Computed values

Calculations on orthorhombic CsScHf₂O₆ (cesium scandium hafnium oxide) [#44] with r2SCAN yield an E_form of -3.47 eV/atom.